First-principles data

We ran r²SCAN on TiCoPtGa (No. 216) and found that its ΔH$_f$ is -0.7 eV/atom.
We ran r2SCAN+U on Ce$_2$PuO$_4$Te (No. 123) and found that its spectral reflectance R(λ) at 450 nm is 22 %, its spectral reflectance R(λ) at 550 nm is 24 %, its spectral reflectance R(λ) at 633 nm is 23 % and its spectral reflectance R(λ) at 650 nm is 22 %.
We ran r²SCAN on LaYC3 (I213) and found that its volume-normalised absorption cross-section of a small spherical particle in water over 400–700 nm is 33 μm²/μm³ and its volume-normalised absorption cross-section of a small spherical particle in water over 700–1350 nm is 5.9 μm²/μm³.
We ran r2SCAN+rVV10 on CsBeVTe$_3$ (No. 11) and found that its energy above hull (E$_{hull}$) is 17 meV per atom, its atomization energy per atom is 3.58 eV/atom, its density is 5.10 g/cc and its heat of formation with spin-orbit effects included is -0.717 eV/atom.
We ran r²SCAN on Ba$_7$CuAu$_4$ (No. 8) and found that its ω$_p$ is 2.02 eV, its square root of the mean-square Fermi velocity is 3.08 ×10⁵ m/s, its ρ$_{0λ}$ product is 39.5 ×10⁻¹⁶ Ω m², its minimum plasma energy ħω_p is 1.73 eV, its plasma frequency along the direction where it is highest is 2.21 eV and its resistivity scaling figure of merit ρλ for the best axis is 32.8 ×10⁻¹⁶ Ω m².
When ScMn2SiC (Cmcm) is calculated with r²SCAN, the ε$_1$ at 633 nm is 5.2 and the optical dielectric constant (imaginary part, 633 nm) is 20.
We ran r²SCAN on Ti$_2$Ga$_3$Al$_4$ (No. 12) and found that its DOS(E$_F$) is 0.40 per eV per atom.
When SrMg$_2$Sn$_2$ (No. 129) is calculated with r²SCAN, the ε$_1$ at 633 nm is 14 and the optical dielectric constant (imaginary part, 633 nm) is 19.